Simulation summary

formula, symmetry, theory, G_VRH [GPa], Young's modulus (Voigt–Reuss–Hill average) [GPa], C11 [GPa], C12 [GPa], C13 [GPa], C33 [GPa]
Na2PdBr6 (sodium palladium bromide), No. 148, PET-MAD-S 1.6+D3(BJ) (machine-learned potential), 8.82, 22.93, 36.42, 14.58, 14.23, 20.42